Relaxed structures from a DFT study of these cases:
- C on O's site with added H near the interface of amorphous Al2O3 on amorphous InGaZnO4
- C on O's site near the interface of amorphous Al2O3 on amorphous InGaZnO4

They can include metastable forms and reference structures, such as a clean host or a free molecule. Learned potentials proposed many of the starting structures, and made any amorphous part.

A periodic cell (Al52CGa20In20O157Zn20, charge +4), relaxed in r2SCAN:
270
Lattice="11 0 0 0 11 0 0 0 25.6374" pbc="T T T"
Ga 8.386 3.638 0.242
O 0.286 10.089 0.15
O 7.539 9.525 0.252
In 2.614 3.924 0.537
Zn 3.588 0.474 0.617
Zn 6.922 0.317 0.69
O 5.666 7.172 0.652
Ga 5.77 5.274 1.013
In 3.54 7.489 1.036
In 9.42 9.16 0.995
O 1.357 7.779 1.118
O 5.848 3.189 1.153
O 9.04 5.175 1.172
In 10.994 6.098 1.22
O 9.155 2.491 1.54
Zn 0.041 2.72 1.539
O 3.904 5.302 1.456
O 3.303 9.8 1.547
O 3.316 2.123 1.755
Zn 1.415 9.826 1.774
O 1.055 4.297 2.139
O 5.731 0.294 2.321
O 0.829 1.046 2.333
O 9.564 7.555 2.403
Ga 5.279 2.094 2.463
O 8.874 10.618 2.49
O 6.374 5.5 2.817
Zn 8.426 5.819 2.932
O 4.212 7.66 3.03
Ga 10.401 0.305 3.231
Ga 2.317 1.811 3.319
Zn 8.762 2.868 3.355
In 4.285 9.804 3.376
Zn 4.58 4.749 3.458
O 0.881 6.585 3.522
O 0.4 9.671 3.486
O 7.064 2.084 3.721
Ga 10.652 7.935 3.831
O 4.494 2.831 3.975
Ga 1.37 4.777 3.983
In 7.287 10.95 3.978
Zn 2.646 7.219 4.08
O 3.007 0.334 4.246
In 5.994 7.215 4.167
O 6.058 9.31 4.29
O 1.47 2.955 4.443
O 9.405 4.361 4.367
O 3.11 5.356 4.502
O 9.897 1.457 4.563
O 7.967 6.827 4.782
Ga 5.975 2.676 5.136
O 2.947 8.807 5.107
Zn 1.56 10.12 5.084
Zn 10.825 3.228 5.514
O 6.217 4.398 5.561
O 10.465 8.071 5.608
O 8.279 10.272 5.726
O 5.908 0.987 5.846
O 0.852 4.989 5.927
Zn 3.937 0.65 5.962
In 8.259 5.034 5.955
O 5.248 6.917 6.094
In 8.542 8.213 6.384
In 9.772 0.587 6.488
O 0.471 10.457 6.587
O 2.081 1.408 6.689
In 2.899 5.178 6.715
Zn 0.143 6.591 6.694
In 3.879 8.199 6.887
O 3.878 2.612 7.152
O 9.968 2.662 7.205
O 4.394 10.256 7.233
C 2.555 2.386 7.257
Zn 5.654 5.387 7.28
O 9.299 6.331 7.376
In 6.583 10.697 7.44
O 1.647 7.678 7.568
O 7.095 8.679 7.746
O 7.453 4.377 7.814
Ga 0.762 9.309 7.942
O 1.935 3.262 7.959
O 8.462 0.506 8.128
In 8.084 2.558 8.585
O 10.086 9.083 8.733
O 6.162 1.776 8.767
Ga 4.491 2.357 8.943
In 0.111 3.079 9.036
Zn 8.472 5.53 9.026
O 4.196 8.264 9.009
Ga 3.992 10.152 9.106
O 5.843 6.021 9.167
O 1.993 9.733 9.291
O 3.529 0.917 9.469
Zn 2.242 7.673 9.526
O 0.09 1.089 9.615
In 6.34 8.083 9.588
O 5.872 10.206 9.665
O 9.291 3.801 9.857
In 9.475 10.875 9.925
Zn 1.774 0.419 10.234
O 4.123 3.625 10.214
Ga 9.952 7.912 10.194
O 8.283 7.042 10.264
Ga 4.705 5.372 10.416
O 0.505 7.008 10.408
Zn 6.311 0.839 10.602
O 8.16 1.352 10.635
O 1.137 3.908 10.654
O 3.216 6.509 10.771
Ga 2.682 3.13 11.378
O 9.743 9.378 11.362
O 2.215 1.436 11.816
In 9.029 2.789 11.821
In 1.405 5.71 11.771
O 3.32 9.422 11.884
O 5.507 5.966 12.003
Zn 7.591 6.291 12.037
Ga 4.231 7.629 11.98
O 5.859 8.555 12.011
O 5.279 1.234 12.169
O 8.331 4.591 12.522
Zn 4.896 10.386 12.522
O 2.867 4.406 12.647
O 10.184 1.345 12.808
Ga 0.994 1.269 13.147
Ga 9.76 8.91 13.126
O 8.267 7.759 13.252
Ga 2.212 9.103 13.343
O 0.518 8.183 13.38
Zn 4.441 4.996 13.48
O 3.225 7.304 13.462
Ga 5.937 2.043 13.647
O 0.287 5.519 13.555
O 7.8 2.199 13.73
Ga 6.661 8.48 13.786
O 5.913 3.853 13.953
O 1.417 10.716 13.966
Al 7.746 4.098 14.125
O 6.23 10.243 14.086
O 1.015 2.684 14.275
Al 0.025 4.091 14.493
Al 0.552 6.91 14.626
O 9.508 9.957 14.59
In 9.287 1.068 14.811
O 9.368 3.796 14.978
O 7.451 5.622 15.064
O 3.089 9.229 15.064
O 5.719 7.652 15.239
O 5.325 1.5 15.344
Al 3.628 7.519 15.307
O 4.154 5.728 15.37
O 1.949 6.723 15.623
O 10.169 7.218 15.637
Al 1.943 10.421 15.705
Al 6.164 10.974 15.69
O 3.074 3.421 15.84
Al 5.839 5.764 15.885
Al 1.414 2.547 16.106
O 0.698 4.328 16.139
Al 2.523 5.077 16.105
Al 8.596 6.508 16.14
Al 9.825 8.984 16.076
O 7.818 0.331 16.232
O 2.224 1.021 16.278
O 10.527 1.91 16.414
Al 4.607 2.789 16.401
O 8.182 8.292 16.374
O 0.453 9.663 16.393
Al 9.668 3.492 16.809
O 5.741 4.142 16.78
O 5.502 9.789 16.801
Al 6.516 8.285 16.951
O 8.011 2.792 17.321
O 8.88 5.124 17.253
O 3.91 7.689 17.27
O 6.67 6.449 17.388
O 2.699 10.181 17.649
Al 7.232 4.326 17.7
Al 7.89 1.124 17.813
Al 4.163 9.33 17.845
O 4.285 1.936 17.889
O 2.525 5.248 17.862
Al 2.627 1.068 18.136
O 1.518 2.594 18.072
Al 0.957 9.599 18.107
Al 2.73 6.904 18.364
O 6.463 0.535 18.643
O 10.291 3.49 18.554
Al 1.149 4.342 18.635
O 1.373 7.973 18.589
O 10.177 9.097 18.563
O 6.745 8.549 18.726
O 9.339 0.816 18.767
Al 10.906 1.797 18.759
O 0.884 0.218 18.881
O 0.089 5.754 18.87
Al 7.208 6.842 19.18
Al 9.439 5.064 19.273
Al 10.695 7.443 19.294
Al 5.095 1.543 19.436
O 7.451 4.78 19.382
O 8.94 6.858 19.37
O 4.532 9.374 19.625
Al 9.472 10.294 19.656
Al 6.376 10.004 19.796
O 3.359 0.899 19.86
O 3.459 6.769 19.954
O 1.881 4.278 20.326
O 5.924 2.874 20.384
O 5.945 6.448 20.366
O 0.472 1.91 20.541
O 7.994 10.181 20.52
Al 4.822 7.794 20.747
Al 0.971 0.209 20.794
Al 6.129 4.686 20.797
O 5.596 0.412 20.878
O 2.082 9.822 20.941
Al 3.782 10.498 20.928
O 9.784 4.693 20.985
O 0.13 7.481 21.012
Al 2.947 5.506 21.066
O 10.456 10.37 21.079
Al 1.335 3.059 21.482
O 6.148 8.844 21.465
O 4.372 4.614 21.641
Al 6.528 1.777 21.72
Al 1.684 8.16 21.798
Al 0.065 5.785 21.861
O 3.606 8.231 22.02
Al 7.575 9.591 22.124
O 8.195 2.336 22.187
O 1.837 6.289 22.183
O 7.177 4.87 22.299
O 2.738 2.439 22.433
Al 8.844 4.163 22.416
O 0.516 4.009 22.667
O 3.944 10.911 22.721
O 0.961 0.453 22.761
Al 10.501 10.071 22.809
Al 4.135 3.417 22.919
O 9.017 8.962 22.924
O 7.074 0.106 23.069
O 5.598 2.43 23.105
O 9.804 5.939 23.12
Al 2.588 0.859 23.245
O 0.746 8.826 23.273
O 5.022 6.413 23.632
Al 4.154 7.888 23.637
Al 8.419 1.407 23.7
Al 6.587 5.754 23.721
Al 5.391 10.809 23.743
Al 9.262 7.416 23.804
O 9.82 0.369 23.985
O 9.296 3.582 24.163
O 5.37 9.111 24.249
Al 0.067 3.893 24.33
O 7.575 7.146 24.266
O 4.043 3.49 24.69
O 2.816 8.027 24.749
Al 0.47 0.68 24.8
O 2.269 0.61 24.909
Al 5.725 2.67 25.005
Al 1.033 8.407 25.013
O 7.497 1.934 25.141
O 6.716 4.574 25.083
O 5.214 0.82 25.195
O 0.465 2.412 25.249
O 10.268 7.717 25.236
Al 6.553 8.231 25.24
O 0.995 5.051 25.266

A periodic cell (Al52CGa20In20O157Zn20, charge +6), relaxed in r2SCAN:
270
Lattice="11 0 0 0 11 0 0 0 25.6374" pbc="T T T"
O 0.281 10.145 0.117
Ga 8.443 3.561 0.215
O 7.611 9.622 0.194
Zn 3.569 0.615 0.545
In 2.6 3.954 0.532
Zn 6.973 0.373 0.68
O 9.135 5.144 0.949
In 3.582 7.584 0.906
Ga 5.669 5.055 1.003
O 5.902 7.465 0.987
In 9.447 9.179 0.977
In 0.043 6.117 1.133
O 1.385 7.842 1.083
O 5.807 3.112 1.17
O 3.883 5.479 1.193
O 3.315 9.914 1.442
O 9.127 2.465 1.614
Zn 0.039 2.588 1.557
Zn 1.427 9.912 1.735
O 3.389 2.074 1.869
O 1.076 4.182 2.085
O 5.895 0.318 2.413
O 0.883 0.948 2.425
O 9.452 7.51 2.367
Ga 5.349 2.125 2.606
O 8.908 10.476 2.614
O 6.367 5.373 2.715
Zn 8.489 5.592 2.705
O 4.183 7.853 2.95
In 6.297 7.475 3.103
In 4.369 9.996 3.186
Ga 10.455 0.173 3.319
O 0.827 6.496 3.346
Ga 2.414 1.71 3.418
Zn 8.862 2.792 3.495
O 0.489 9.541 3.515
Zn 2.6 7.187 3.727
Ga 10.619 7.847 3.751
O 7.058 2.145 3.904
Ga 1.32 4.674 3.902
Zn 4.851 4.76 3.973
In 7.38 0.032 4.146
O 4.479 2.725 4.135
O 9.258 4.55 4.147
O 3.065 0.173 4.412
O 1.495 2.874 4.437
O 3.093 5.371 4.362
O 5.958 9.271 4.38
O 9.774 1.307 4.567
O 7.551 6.946 4.707
Zn 1.719 9.783 5.113
Ga 5.91 2.592 5.381
O 2.87 8.247 5.386
O 6.122 4.426 5.463
O 10.37 7.926 5.534
In 8.087 5.057 5.74
O 0.832 5.052 5.769
O 8.325 10.274 5.872
O 5.944 0.853 5.974
In 4.908 8.338 6.108
Zn 3.972 0.597 6.199
In 8.417 8.201 6.175
Zn 1.004 3.106 6.254
In 2.628 6.037 6.405
In 9.981 0.625 6.519
O 0.676 10.387 6.603
Zn 10.729 6.324 6.65
O 2.829 1.994 6.923
O 4.55 6.474 6.886
O 4.67 3.198 7.234
C 3.401 3.099 7.27
O 8.914 6.306 7.268
O 6.682 8.479 7.314
O 4.458 10.05 7.304
O 10.709 2.434 7.394
Zn 5.649 4.936 7.429
O 7.569 3.999 7.62
O 2.643 4.08 7.612
O 1.252 7.198 7.605
In 6.734 10.68 7.657
Ga 0.68 9.022 7.812
O 8.631 0.677 8.094
O 10.026 8.908 8.647
O 6.013 1.363 8.931
In 7.784 2.387 8.908
Zn 8.406 5.247 8.956
Ga 3.74 9.81 8.988
O 1.97 9.272 9.145
O 6.013 5.669 9.219
In 6.569 7.778 9.323
In 0.155 2.701 9.371
Zn 2.034 7.264 9.407
O 7.285 9.751 9.63
O 3.524 0.49 9.678
O 4.623 8.416 9.794
O 9.235 3.545 9.913
In 9.371 10.694 9.883
O 0.196 0.722 9.998
Ga 4.797 1.65 10.238
O 8.33 6.81 10.191
Ga 9.915 7.805 10.18
O 0.404 6.835 10.444
Ga 4.737 5.253 10.466
O 4.263 3.416 10.555
O 3.186 6.334 10.604
O 1.189 3.86 10.684
Zn 1.872 10.973 10.652
O 8.04 1.1 10.843
Zn 6.699 10.647 11.244
O 9.78 9.248 11.356
Ga 2.662 3.181 11.577
Ga 4.251 7.855 11.627
In 1.391 5.729 11.85
O 2.987 9.677 11.845
In 8.879 2.665 11.914
O 5.515 6.221 11.902
O 5.342 1.095 12.028
O 2.317 1.464 11.989
Zn 7.603 6.293 12.06
O 5.731 8.997 12.155
O 8.284 4.563 12.513
O 2.824 4.521 12.779
O 10.132 1.347 12.907
Zn 4.48 10.471 12.903
Ga 9.693 8.908 13.139
Ga 0.946 1.278 13.188
O 3.306 7.459 13.228
O 8.125 7.845 13.21
Ga 2.068 9.058 13.326
Zn 4.475 5.225 13.393
O 0.427 8.139 13.387
O 0.156 5.522 13.547
Ga 5.87 2.062 13.584
O 7.711 2.192 13.771
O 5.842 3.89 13.772
Ga 6.575 8.641 13.826
O 1.295 10.698 13.982
Al 7.669 4.121 14.119
O 6.143 10.426 14.165
O 0.965 2.728 14.271
Al 10.927 4.096 14.488
Al 0.443 6.887 14.641
O 9.432 9.952 14.606
In 9.254 1.071 14.869
O 9.278 3.792 14.992
O 7.379 5.658 15.043
O 3.107 9.314 14.961
Al 3.643 7.598 15.208
O 5.668 7.751 15.239
O 5.247 1.601 15.303
O 4.139 5.806 15.295
O 1.952 6.789 15.462
O 10.102 7.229 15.678
Al 1.914 10.457 15.685
Al 6.109 0.111 15.778
O 3.023 3.492 15.814
Al 5.792 5.838 15.893
Al 2.481 5.149 16.028
Al 1.379 2.61 16.092
O 0.642 4.399 16.104
Al 9.785 9.004 16.113
O 2.187 1.072 16.235
Al 8.508 6.548 16.161
O 7.782 0.394 16.277
O 10.492 1.956 16.441
Al 4.544 2.872 16.382
O 8.124 8.34 16.371
O 0.435 9.669 16.364
O 5.698 4.206 16.75
Al 9.608 3.529 16.821
O 5.457 9.867 16.826
Al 6.471 8.361 16.959
O 3.863 7.745 17.225
O 8.819 5.159 17.255
O 7.956 2.84 17.354
O 6.636 6.508 17.377
O 2.661 10.225 17.593
Al 7.175 4.369 17.712
O 2.475 5.322 17.787
Al 4.114 9.373 17.836
Al 7.867 1.182 17.856
O 4.254 1.986 17.857
O 1.494 2.646 18.045
Al 2.592 1.115 18.099
Al 0.926 9.638 18.076
Al 2.704 6.953 18.337
O 10.263 3.538 18.549
O 10.134 9.134 18.507
O 6.423 0.597 18.645
Al 1.135 4.396 18.605
O 1.351 8.025 18.59
Al 10.884 1.843 18.738
O 6.7 8.59 18.733
O 9.321 0.862 18.779
O 0.862 0.253 18.853
O 0.067 5.799 18.861
Al 7.181 6.885 19.185
Al 9.414 5.109 19.256
O 8.913 6.903 19.35
Al 10.668 7.484 19.282
Al 5.046 1.608 19.419
O 7.402 4.834 19.391
O 4.491 9.42 19.611
Al 9.448 10.323 19.631
O 3.32 0.944 19.826
Al 6.342 10.058 19.787
O 3.45 6.793 19.914
O 1.902 4.316 20.288
O 5.846 2.939 20.397
O 5.928 6.503 20.388
O 0.467 1.942 20.517
O 7.968 10.218 20.497
Al 4.795 7.848 20.701
Al 0.958 0.238 20.767
Al 6.098 4.745 20.822
O 5.548 0.463 20.859
Al 3.772 10.565 20.906
O 9.749 4.749 20.973
O 0.092 7.521 21.004
O 2.086 9.857 20.951
O 10.447 10.383 21.044
Al 2.931 5.559 21.06
Al 1.342 3.096 21.441
O 6.105 8.907 21.462
Al 6.492 1.812 21.701
O 4.359 4.725 21.736
Al 0.039 5.815 21.848
Al 1.66 8.187 21.784
O 3.604 8.184 22.011
O 8.152 2.394 22.117
Al 7.555 9.632 22.104
O 1.8 6.326 22.162
O 7.136 4.933 22.338
O 2.746 2.465 22.392
Al 8.804 4.201 22.385
O 0.521 4.032 22.635
O 0.944 0.489 22.742
O 3.938 10.92 22.719
Al 10.461 10.084 22.77
Al 4.116 3.443 22.932
O 8.985 8.967 22.903
O 7.066 0.168 23.023
O 5.578 2.448 23.108
O 9.798 5.93 23.145
Al 2.58 0.887 23.203
O 0.717 8.863 23.247
Al 8.445 1.499 23.642
Al 4.179 7.971 23.625
Al 5.405 10.852 23.722
Al 6.58 5.78 23.798
Al 9.265 7.429 23.8
O 9.795 0.397 23.923
O 5.045 6.524 23.984
O 9.283 3.51 24.086
Al 0.049 3.91 24.293
O 7.597 7.157 24.325
O 5.409 9.161 24.254
Al 0.446 0.72 24.713
O 4.026 3.449 24.715
O 2.819 8.184 24.698
O 2.245 0.702 24.87
Al 5.724 2.644 24.992
Al 1.03 8.49 24.985
O 7.514 1.955 25.124
O 6.687 4.542 25.107
O 5.248 0.824 25.204
O 0.396 2.427 25.249
O 1.013 5.059 25.217
O 10.291 7.748 25.222
Al 6.605 8.305 25.248

A periodic cell (Al52CGa20In20O157Zn20, charge +6), relaxed in r2SCAN:
270
Lattice="11 0 0 0 11 0 0 0 25.6374" pbc="T T T"
O 0.266 10.133 0.139
Ga 8.365 3.607 0.209
O 7.519 9.557 0.302
In 2.553 3.965 0.472
Zn 3.525 0.507 0.589
Zn 6.845 0.339 0.673
O 5.895 7.267 0.932
Ga 5.653 5.119 0.993
In 3.466 7.522 0.987
In 9.426 9.204 0.963
O 5.758 3.13 1.123
O 9.026 5.151 1.126
In 10.936 6.14 1.105
O 1.308 7.823 1.092
O 3.831 5.432 1.206
O 9.13 2.467 1.532
Zn 0.025 2.705 1.516
O 3.293 9.877 1.593
O 3.239 2.141 1.788
Zn 1.404 9.871 1.751
O 0.984 4.353 2.098
O 5.716 0.361 2.382
O 0.824 1.063 2.376
Ga 5.1 2.128 2.449
O 9.552 7.553 2.368
O 8.946 10.553 2.589
O 6.295 5.313 2.764
Zn 8.497 5.635 2.913
O 4.175 7.73 2.953
In 6.269 7.431 3.053
Ga 10.466 0.264 3.312
Ga 2.282 1.83 3.39
Zn 8.799 2.787 3.353
In 4.291 9.871 3.417
O 0.509 9.655 3.544
O 0.947 6.676 3.557
Ga 10.655 7.961 3.78
O 7.128 2.083 3.876
Ga 1.323 4.825 3.904
In 7.312 10.986 3.946
O 4.456 2.814 4.03
Zn 4.786 4.82 3.988
Zn 2.714 7.266 4.078
O 6.166 9.226 4.137
O 9.3 4.356 4.348
O 2.988 0.349 4.351
O 1.417 3.028 4.452
O 7.693 6.787 4.544
O 9.944 1.41 4.641
O 3.043 5.383 4.559
Zn 1.7 9.98 5.137
Ga 5.939 2.61 5.178
O 3.192 8.735 5.25
Zn 10.796 3.224 5.547
O 10.212 8.148 5.521
O 6.029 4.402 5.551
In 8.046 5.05 5.839
O 0.559 5.127 5.834
O 8.17 10.343 5.784
O 5.78 0.992 5.948
In 8.188 8.224 6.032
Zn 3.841 0.683 6.118
In 9.873 0.475 6.534
In 2.39 5.663 6.633
O 0.667 10.451 6.647
Zn 10.698 6.662 6.689
O 2.451 1.852 6.916
In 4.529 8.241 6.855
O 4.285 6.215 6.974
O 10.123 2.57 7.262
O 8.862 6.429 7.252
O 4.409 10.284 7.313
C 2.864 2.916 7.402
O 6.62 8.496 7.394
O 4.164 3.148 7.528
Zn 5.607 4.926 7.513
In 6.617 10.764 7.503
O 1.394 7.395 7.599
O 7.458 4.148 7.689
O 2.061 3.832 7.856
Ga 0.807 9.192 7.952
O 8.578 0.396 8.168
In 8.237 2.463 8.613
O 6.292 1.679 8.827
O 10.158 9.063 8.787
In 0.234 3.122 9.043
Zn 8.285 5.469 8.996
O 4.3 8.21 9.072
Ga 4.657 2.252 9.189
Ga 4.054 10.059 9.162
O 6.051 5.833 9.287
O 2.062 9.627 9.261
O 3.632 0.822 9.529
Zn 2.32 7.599 9.52
O 0.241 1.107 9.59
In 6.42 8.005 9.598
O 6.082 10.114 9.594
O 9.348 3.834 9.812
In 9.655 10.873 9.993
O 8.325 7.054 10.234
Zn 1.867 0.346 10.259
Ga 10.021 7.893 10.251
O 4.238 3.554 10.395
Ga 4.822 5.306 10.544
O 0.583 7.002 10.458
O 8.301 1.345 10.625
Zn 6.517 0.664 10.674
O 1.226 3.922 10.665
O 3.31 6.441 10.757
O 9.793 9.36 11.409
Ga 2.711 3.122 11.473
O 2.264 1.412 11.837
In 9.093 2.809 11.836
In 1.478 5.74 11.847
O 3.33 9.424 11.854
Ga 4.263 7.627 11.976
O 5.879 8.564 11.996
O 5.381 1.177 12.12
O 5.566 5.987 12.097
Zn 7.655 6.306 12.076
O 8.364 4.592 12.518
Zn 4.874 10.377 12.575
O 2.878 4.406 12.726
O 10.21 1.304 12.77
Ga 1.009 1.254 13.149
Ga 9.786 8.923 13.19
O 8.287 7.774 13.259
Ga 2.214 9.082 13.323
O 3.197 7.292 13.418
O 0.524 8.172 13.401
Zn 4.474 4.974 13.528
Ga 5.988 2.008 13.62
O 0.283 5.532 13.572
O 7.847 2.188 13.705
Ga 6.674 8.478 13.792
O 5.943 3.816 13.919
O 1.431 10.697 13.942
Al 7.759 4.094 14.123
O 6.234 10.239 14.082
O 0.996 2.683 14.259
Al 0.023 4.1 14.502
Al 0.545 6.917 14.663
O 9.517 9.951 14.656
In 9.305 1.052 14.818
O 9.369 3.8 14.985
O 3.132 9.233 15.022
O 7.45 5.625 15.052
O 5.713 7.653 15.226
O 5.325 1.492 15.304
Al 3.637 7.522 15.298
O 4.162 5.733 15.363
O 1.965 6.731 15.622
O 10.176 7.217 15.687
Al 1.975 10.415 15.676
Al 6.162 10.974 15.687
O 3.08 3.424 15.81
Al 5.844 5.774 15.887
Al 1.42 2.551 16.091
O 0.711 4.332 16.134
Al 2.529 5.077 16.096
Al 8.592 6.509 16.142
O 7.808 0.345 16.224
O 2.229 1.022 16.242
Al 9.834 8.983 16.181
O 10.527 1.912 16.418
Al 4.613 2.788 16.364
O 8.165 8.284 16.366
O 0.503 9.639 16.356
Al 9.653 3.488 16.812
O 5.743 4.139 16.753
O 5.505 9.79 16.797
Al 6.509 8.284 16.949
O 8.001 2.798 17.329
O 8.866 5.122 17.259
O 3.908 7.693 17.261
O 6.654 6.448 17.39
O 2.717 10.19 17.623
Al 7.215 4.328 17.703
Al 7.88 1.129 17.804
Al 4.17 9.33 17.838
O 4.289 1.937 17.851
O 2.528 5.247 17.851
O 1.522 2.588 18.049
Al 2.635 1.074 18.099
Al 0.983 9.599 18.063
Al 2.721 6.905 18.346
O 10.143 9.093 18.441
O 10.294 3.489 18.546
O 6.454 0.547 18.64
Al 1.151 4.337 18.615
O 1.367 7.984 18.587
O 9.334 0.807 18.743
Al 10.902 1.788 18.72
O 6.728 8.549 18.726
O 0.88 0.201 18.849
O 0.089 5.752 18.863
Al 9.432 5.068 19.25
Al 7.198 6.842 19.178
O 8.935 6.867 19.346
Al 10.689 7.441 19.262
Al 5.08 1.564 19.407
O 7.426 4.794 19.386
O 4.523 9.385 19.621
Al 9.461 10.272 19.603
O 3.35 0.914 19.828
Al 6.367 10.018 19.777
O 3.446 6.774 19.939
O 1.89 4.271 20.308
O 5.868 2.906 20.382
O 5.937 6.469 20.38
O 0.465 1.891 20.509
O 7.989 10.171 20.495
Al 0.968 0.192 20.743
Al 4.803 7.81 20.725
Al 6.106 4.711 20.801
O 5.581 0.43 20.864
Al 3.789 10.534 20.9
O 9.745 4.707 20.971
O 0.109 7.492 20.986
O 2.103 9.827 20.951
O 10.463 10.329 21.019
Al 2.925 5.519 21.059
Al 1.321 3.048 21.445
O 6.114 8.865 21.481
Al 6.493 1.8 21.692
O 4.36 4.679 21.707
Al 0.037 5.787 21.83
Al 1.67 8.152 21.78
O 3.603 8.155 22.035
Al 7.561 9.597 22.1
O 8.154 2.345 22.166
O 1.798 6.285 22.168
O 7.137 4.89 22.323
O 2.724 2.416 22.39
Al 8.806 4.164 22.393
O 0.492 3.99 22.629
O 0.923 0.451 22.748
O 3.933 10.887 22.71
Al 10.481 10.076 22.759
Al 4.1 3.402 22.899
O 9 8.966 22.898
O 7.059 0.099 23.065
O 5.565 2.414 23.093
O 9.801 5.931 23.12
Al 2.567 0.838 23.206
O 0.72 8.834 23.247
Al 8.378 1.396 23.669
Al 4.149 7.923 23.658
Al 5.379 10.8 23.727
Al 6.575 5.755 23.767
Al 9.254 7.423 23.767
O 9.787 0.371 23.95
O 5.034 6.478 23.951
O 9.261 3.575 24.138
Al 0.026 3.905 24.281
O 7.583 7.148 24.281
O 5.369 9.121 24.297
Al 0.438 0.709 24.732
O 3.999 3.45 24.672
O 2.797 8.14 24.745
O 2.236 0.631 24.875
Al 5.682 2.633 24.97
Al 1.003 8.466 24.985
O 7.465 1.927 25.126
O 6.69 4.546 25.101
O 5.178 0.804 25.192
O 0.439 2.436 25.232
O 0.95 5.076 25.206
O 10.246 7.748 25.21
Al 6.569 8.232 25.255
